Simulation summary

With r²SCAN+rVV10, we obtain for the etch reaction 1/2 Al2O3(s) + 3 HCl(g) + CH3CN(g) → AlCl3(CH3CN)(g) + 1.5 H2O(g) of bulk Al₂O₃ crystal in R-3c an overall reaction energy per removed atom of 0.22 eV.